Simulation summary

Q: What does r2SCAN+rVV10 give for ReNiPdSe₆ (space group P312)?
A: The density is 7.730 g/cm³, the mean distance to the nearest neighbour is 2.445 Å, the lattice constant a is 6.268 Å, the lattice constant c is 5.210 Å and the mean distance from the Re site to its 6 nearest neighbours is 2.473 Å.

Q: What does r2SCAN meta-GGA give for La2RhPd (space group Amm2)?
A: The density is 8.248 g/cm³, the mean distance to the nearest neighbour is 2.941 Å, the lattice constant a is 4.429 Å, the lattice constant b is 4.000 Å, the lattice constant c is 11.07 Å and the mean distance from the Rh site to its first shell of neighbours is 2.877 Å.

Task: estimate the HSE06 hybrid DFT result for RbKAgTiOF₅ (space group Imm2).
Answer: density 3.916 g/cm³, mean distance to the nearest neighbour 2.136 Å, lattice constant a 6.311 Å, lattice constant b 6.348 Å, lattice constant c 8.284 Å and mean distance from the Ag site to its 6 nearest neighbours 2.458 Å

Q: What does r2SCAN meta-GGA give for ScCu2 (space group P6/mmm)?
A: The density is 6.190 g/cm³, the mean distance to the nearest neighbour is 2.561 Å, the lattice constant a is 4.181 Å, the lattice constant c is 3.049 Å and the mean distance from the Cu site to its 3 nearest neighbours is 2.414 Å.

Q: What does r2SCAN meta-GGA give for ordered Ba₀.₂₅Sr₀.₇₅Al₂ (space group P3m1)?
A: The density is 3.521 g/cm³, the mean distance to the nearest neighbour is 3.086 Å, the lattice constant a is 5.929 Å, the lattice constant c is 9.544 Å and the mean distance from the Sr site to its 16 nearest neighbours is 3.493 Å.

Task: estimate the r2SCAN meta-GGA result for strontium hexafluorozirconate (space group P312).
Answer: density 3.337 g/cm³, mean distance to the nearest neighbour 2.068 Å, lattice constant a 5.586 Å, lattice constant c 5.391 Å and mean distance from the Zr site to its 6 nearest neighbours 2.017 Å

Task: estimate the DFT (PBEsol) result for Y2CrN3 (space group C2/m).
Answer: density 5.972 g/cm³, mean distance to the nearest neighbour 2.170 Å, lattice constant a 14.17 Å, lattice constant b 3.327 Å, lattice constant c 3.296 Å and β of the conventional cell 103.4 °

Q: What does r2SCAN meta-GGA give for lanthanum niobate (space group P2/c)?
A: The density is 5.935 g/cm³, the mean distance to the nearest neighbour is 1.994 Å, the lattice constant a is 5.299 Å, the lattice constant b is 5.712 Å, the lattice constant c is 5.497 Å and the β of the conventional cell is 95.76 °.
Measurements on LaNbO4 (monoclinic, C2/c) find a density of 5.906 g/cm³ (powder, X-ray density, XRD unit cell).

Task: estimate the DFT (PBEsol) result for ordered Mg₀.₅Hg₀.₅InF₅ (space group P1̄).
Answer: density 5.265 g/cm³, mean distance to the nearest neighbour 2.028 Å, lattice constant a 5.149 Å, lattice constant b 5.767 Å, lattice constant c 7.761 Å and mean distance from the Mg site to its 6 nearest neighbours 2.006 Å

Q: What does HSE06 hybrid DFT give for NaCu₂PSe₂S₂ (space group Fmm2)?
A: The density is 4.011 g/cm³, the mean distance to the nearest neighbour is 2.256 Å, the lattice constant a is 8.266 Å, the lattice constant b is 8.606 Å, the lattice constant c is 9.383 Å and the mean distance from S to its 3 nearest neighbours is 2.254 Å.

Q: What does HSE06 hybrid DFT give for Co2SbAsS2 (space group P21)?
A: The density is 6.827 g/cm³, the mean distance to the nearest neighbour is 2.306 Å, the lattice constant a is 5.687 Å, the lattice constant b is 5.687 Å, the lattice constant c is 5.696 Å and the β of the conventional cell is 90.64 °.

Q: What does r2SCAN+rVV10 give for Ge₂In₂STe₄ (space group P3̄m1)?
A: The density is 6.115 g/cm³, the mean distance to the nearest neighbour is 2.843 Å, the lattice constant a is 4.163 Å, the lattice constant c is 16.60 Å and the mean distance from the Ge site to its 6 nearest neighbours is 2.859 Å.

Task: estimate the r2SCAN meta-GGA result for L12 Pt₃Ag (+1% axial strain in the [110] direction).
Answer: density 18.36 g/cm³, mean distance to the nearest neighbour 2.803 Å, shortest distance from Ag to its first shell of neighbours 2.803 Å, longest distance from Ag to its first shell of neighbours 2.834 Å and mean transverse strain -0.367 %

Task: estimate the r2SCAN meta-GGA result for HfNbCr₄ (space group F4̄3m) ((110) biaxial strain, ε = +1.5%).
Answer: density 9.224 g/cm³, mean distance to the nearest neighbour 2.594 Å, shortest distance from Hf to its first shell of neighbours 2.876 Å, longest distance from Hf to its first shell of neighbours 3.063 Å and strain normal to the (110) plane -1.482 %

Q: What does r2SCAN meta-GGA give for ordered K₂Se₀.₅Te₀.₅ (space group R3̄m)?
A: The density is 2.413 g/cm³, the mean distance to the nearest neighbour is 3.369 Å, the lattice constant a is 5.613 Å, the lattice constant c is 27.46 Å and the mean distance from K to its 4 nearest neighbours is 3.437 Å.

Q: What does r2SCAN meta-GGA give for HfTi2FeOs2Al6 (space group Imm2)?
A: The density is 8.360 g/cm³, the mean distance to the nearest neighbour is 2.597 Å, the lattice constant a is 4.333 Å, the lattice constant b is 13.04 Å, the lattice constant c is 6.132 Å and the mean distance from Os to its 14 nearest neighbours is 2.837 Å.

Task: estimate the r2SCAN meta-GGA result for TiNbCo₁₀ (space group C2/m) (remark: doubtful).
Answer: density 8.729 g/cm³, mean distance to the nearest neighbour 2.450 Å, lattice constant a 7.052 Å, lattice constant b 7.148 Å, lattice constant c 5.785 Å and β of the conventional cell 107.7 °

Q: What does r2SCAN meta-GGA give for BeMg₃Te₄ (space group Cm)?
A: The density is 3.997 g/cm³, the mean distance to the nearest neighbour is 2.627 Å, the lattice constant b is 4.390 Å, the lattice constant c is 7.722 Å, the β of the conventional cell is 99.41 ° and the mean distance from Mg to its 4 nearest neighbours is 2.783 Å.

Q: What does r2SCAN meta-GGA give for CsYCdCl₆ (space group P312)?
A: The density is 2.843 g/cm³, the mean distance to the nearest neighbour is 2.741 Å, the lattice constant a is 6.895 Å, the lattice constant c is 7.760 Å and the mean distance from the Cl site to its 2 nearest neighbours is 2.648 Å.

Q: What does r2SCAN meta-GGA give for aluminum monotelluride (space group Fm3̄m) (-1.5% axial strain in the [001] direction)?
A: The density is 5.195 g/cm³, the mean distance to the nearest neighbour is 2.877 Å, the shortest distance from Al to its first shell of neighbours is 2.877 Å, the longest distance from Al to its first shell of neighbours is 2.930 Å and the mean transverse strain is 0.338 %.

Q: What does DFT (PBEsol) give for CuMgBi (space group C2/m)?
A: The density is 7.137 g/cm³, the mean distance to the nearest neighbour is 2.608 Å, the lattice constant a is 9.889 Å, the lattice constant b is 4.263 Å, the lattice constant c is 7.511 Å and the β of the conventional cell is 119.3 °.

Q: What does r2SCAN meta-GGA give for cubic tantalum carbide ((110) biaxial strain, ε = +1.6%)?
A: The density is 14.12 g/cm³, the mean distance to the nearest neighbour is 2.238 Å, the shortest distance from C to its first shell of neighbours is 2.238 Å, the longest distance from C to its first shell of neighbours is 2.267 Å and the strain normal to the (110) plane is -1.023 %.
In experiments on unstrained TaC (fcc, Fm-3m), the density is 14.5 g/cm³.

Task: estimate the r2SCAN meta-GGA result for Sr₂HfTe₄ (space group Pbam).
Answer: density 5.804 g/cm³, mean distance to the nearest neighbour 3.008 Å, lattice constant a 8.239 Å, lattice constant b 13.49 Å, lattice constant c 4.449 Å and mean distance from the Te site to its first shell of neighbours 2.939 Å

Q: What does r2SCAN meta-GGA give for MgScPtAg (space group F4̄3m)?
A: The density is 8.786 g/cm³, the mean distance to the nearest neighbour is 2.837 Å, the lattice constant a is 6.553 Å and the mean distance from the Ag site to its 8 nearest neighbours is 2.837 Å.

Task: estimate the r2SCAN meta-GGA result for ZnAlPTe (space group R3m).
Answer: density 4.321 g/cm³, mean distance to the nearest neighbour 2.424 Å, lattice constant a 4.057 Å, lattice constant c 20.30 Å and mean distance from the P site to its 4 nearest neighbours 2.407 Å

Task: estimate the r2SCAN meta-GGA result for Zr₅Mo (space group Cmmm).
Answer: density 6.969 g/cm³, mean distance to the nearest neighbour 2.905 Å, lattice constant a 5.008 Å, lattice constant b 15.49 Å, lattice constant c 3.390 Å and mean distance from the Zr site to its 14 nearest neighbours 3.292 Å

Task: estimate the r2SCAN meta-GGA result for Ba₂Ir₂CoRhB₄ (space group C222).
Answer: density 8.413 g/cm³, mean distance to the nearest neighbour 2.321 Å, lattice constant a 5.455 Å, lattice constant b 11.46 Å, lattice constant c 5.454 Å and mean distance from Rh to its 4 nearest neighbours 2.129 Å

Q: What does r2SCAN+D3(BJ) give for HfTi₂S₆ (space group R3̄)?
A: The density is 4.269 g/cm³, the mean distance to the nearest neighbour is 2.440 Å, the lattice constant a is 6.035 Å, the lattice constant c is 17.26 Å and the mean distance from the Ti site to its 6 nearest neighbours is 2.431 Å.

Task: estimate the r2SCAN meta-GGA result for Ta₂WTi₂ (space group I4mm).
Answer: density 12.47 g/cm³, mean distance to the nearest neighbour 2.783 Å, lattice constant a 3.211 Å, lattice constant c 16.57 Å and mean distance from the Ti site to its 8 nearest neighbours 2.830 Å

Task: estimate the r2SCAN meta-GGA result for Rb₂Li₂CaZnSe₄ (space group C222).
Answer: density 3.632 g/cm³, mean distance to the nearest neighbour 2.773 Å, lattice constant a 6.219 Å, lattice constant b 14.26 Å, lattice constant c 6.248 Å and mean distance from the Ca site to its 4 nearest neighbours 2.776 Å

Task: estimate the r2SCAN meta-GGA result for ordered In₀.₂₅Al₀.₇₅Sb (space group Pmm2).
Answer: density 4.606 g/cm³, mean distance to the nearest neighbour 2.691 Å, lattice constant a 4.430 Å, lattice constant b 8.870 Å, lattice constant c 6.263 Å and mean distance from the Sb site to its 4 nearest neighbours 2.715 Å

Task: estimate the r2SCAN meta-GGA result for Li₂LaS₃ (space group P3̄m1).
Answer: density 3.280 g/cm³, mean distance to the nearest neighbour 2.721 Å, lattice constant a 4.178 Å, lattice constant c 8.339 Å and mean distance from the Li site to its 6 nearest neighbours 2.769 Å